| compound | space group | system | theory | remark | result |
|---|---|---|---|---|---|
| monoclinic LiCdI3 | C2/m | - | r2SCAN+D3(BJ) | - | volume 36.8 Å³/atom |
| monoclinic Ti3Rh2Pt2 | C2/m | - | DFT (PBEsol) | - | lowest optical phonon at the zone centre (negative if imaginary) 97.23 cm⁻¹ |
| tetragonal ScMnRuSi2 (100) | I-4m2 | 3.9 Å thick layer | DFT (PBEsol) | - | surface energy 2.19 J/m2 |
| tetragonal Y2Pd4ZnSi3 | P-4m2 | Cd(Zn), 1 out of 4 | DFT-LDA | - | density of states within about 0.4 eV of the Fermi level 0.563 states/eV per atom |
| Hf2CBi | P63/mmc | (11-20) surface, 6.8 Å film | DFT (PBEsol) | - | work function 4.02 eV |
| monoclinic Sb3Te2Se2 (110) | C2/m | 12.2 Å thick layer | DFT (PBEsol) | - | surface energy 0.28 J/m2 |
| Zr4AuIn3 | P4/mmm | neutral In vacancy (site 1 of 2), 32-atom cell, from the pure elements | DFT (PBEsol) | - | formation energy 2.57 eV |
| HfTiGe2O8 | Pm | F substituting for O (site 7 of 8), 1 in 32 | r2SCAN+rVV10 | - | net spin moment of the cell 1 μB; largest spin moment on one atom 0.287 μB |
| ilmenite-type ZnSiO3 | R-3 | Sb substituting for Si, 1 in 8 | vdW-DF-C09 | - | net spin moment of the cell 0.926 μB; largest spin moment on one atom 0.251 μB |
| CdZn4Te5 | I-4 | - | HSE06 hybrid DFT | - | calculated band gap 1.99 eV |
| rhombohedral SrRhF6 | R-3m | F(i)[0], cell size N_atoms = 24 | DFT-LDA | - | density of states within about 0.4 eV of the Fermi level 0.457 states/eV per atom; spin polarisation near the Fermi level -41.22 %; net spin moment of the cell 1.952 μB; largest spin moment on one atom 0.624 μB |
| CaMgF4 | C2/c | (010) surface, 10.8 Å film | HSE06 hybrid DFT | - | calculated band gap 8.81 eV |
| D022 NbPd3 | I4/mmm | Au substituting for Pd (site 1 of 2), 1 in 27 | AM05 | doubtful: it includes the strain energy of another functional's geometry | substitution energy 0.32 eV |
| tetragonal V3Cr2 (001) | I4/mmm | 7.3 Å thick layer | HSE06 hybrid DFT | - | work function 3.96 eV |
| Mg3Au2Zn | P4/mmm | - | r2SCAN meta-GGA | - | lattice constant a 3.306 Å; lattice constant c 9.580 Å; density 8.439 g/cm³; mean distance to the nearest neighbour 2.815 Å; shortest distance between two atoms 2.799 Å |
| tetragonal La2PtZn3Ga4 | P-4m2 | Zn(La)[0], cell size N_atoms = 30 | r2SCAN meta-GGA | - | density of states within about 0.4 eV of the Fermi level 0.399 states/eV per atom |